Computed values

Calculations on GaPt₃La₂Si₄ in C222, orthorhombic with DFT (PBEsol) yield a DOS near E_F (about ±0.4 eV) of 0.331 states/eV per atom. Calculations on a (100)-oriented InIr₂Zr surface in I4/mmm, tetragonal (4.3 Å thick) with HSE06 hybrid DFT yield a calculated energy band gap of 0.0 eV. Calculations on Mg2Zn3S5 in I-4m2 with PBE0-1/3 yield a calculated maximum gap around the Fermi energy of 4.965 eV and a calculated energy gap between occupied and unoccupied states of 4.965 eV. Calculations on substitutional Sb on the S site in ordered MgS₀.₂₅Te₀.₇₅ in Pmn2₁, orthorhombic (1/4 substitution) with DFT (PBEsol) yield a substitution energy E_sub of 3.6 eV. Calculations on a (001)-oriented AlGa₂InIrCa surface in Pmma, orthorhombic (21.3 Å thick) with HSE06 hybrid DFT yield a calculated energy band gap of 0.0 eV. Calculations on the (10-10) surface of NiCuAl4 in P-3m1 (9.8 Å film) with r2SCAN meta-GGA yield a calculated energy band gap of 0.0 eV. With r2SCAN meta-GGA, we obtain for a (110)-oriented Al₂MnTi surface in P4/mmm, tetragonal (3.9 Å thick) an electron work function of 4.2 eV. Calculations on a neutral As monovacancy in NiCa₆As₂ in P6̄2m, hexagonal (27-site supercell) with PBEsol+DMFT yield a largest lasting magnetic moment of any d shell in the paramagnetic regime of 0.022 μ_B and a highest instantaneous on-site magnetic moment of the d electrons of 0.885 μ_B. Calculations on Ga₂MgTe₄ in C2, monoclinic with HSE06 hybrid DFT yield a unit-cell parameter a of 8.778 angstrom, a b-axis length of 11.83 angstrom, a lattice parameter c of 6.208 angstrom, a calculated density of 4.912 g/cm^3, a mean nearest-neighbour (NN) spacing of 2.661 angstrom and a mean nearest-neighbour (NN) distance of gallium for a coordination number of 4 of 2.639 angstrom. Calculations on Ag₃SrBa₂O₆ in C2/m, monoclinic with DFT (PBEsol) (remark: doubtful: it relaxed to a cell whose proportions differ from the given one's by over 8%) yield a DOS near E_F (about ±0.4 eV) of 0.193 states/eV per atom, a modulus of rigidity (Hill average) of 50.93 GPa, an E_VRH of 130.4 GPa, an ω_max(Γ) of the simulation cell of 511.8 1/cm, a SrAgO₂–BaAgO₂ mixing energy (P4/mmm endmembers as reference) of 4.857 meV atom⁻¹ and a ν (Hill average) of 0.280. Calculations on Pd₃HfSc₂Ge₃ in Amm2, orthorhombic with rev-vdW-DF2 yield a DOS near E_F (about ±0.2 eV) of 0.634 states/eV per atom. With r2SCAN meta-GGA, we obtain for ordered Ge₂.₅Si₄.₅C in Pm, monoclinic a calculated energy gap between occupied and unoccupied states of 0.000 eV. Calculations on a (101̄0)-oriented slab of Pd₃Ta (film thickness ca. 14 Å, Miller–Bravais indices {10-10} in the hexagonal parent, Au substitution at the outermost Pd positions) with r2SCAN meta-GGA yield a DOS near E_F (about ±0.2 eV) of 0.597 states/eV per atom. Calculations on w-BN in P63mc with r2SCAN+D4 yield a calculated maximum gap around the Fermi energy of 5.719 eV and a calculated energy gap between occupied and unoccupied states of 5.719 eV. Measurements on BN (hexagonal, P63/mmc) find a band gap of 5.96 eV (indirect). With LDA+SOC, we obtain for a (100)-oriented ordered GaP₀.₆As₀.₄ surface in Imm2, orthorhombic (5.9 Å thick) an ionization potential of 5.5 eV. With r2SCAN meta-GGA, we obtain for the (110) surface of In2NAs in Pmc21 (16.9 Å film) an electron affinity χ of 4.7 eV.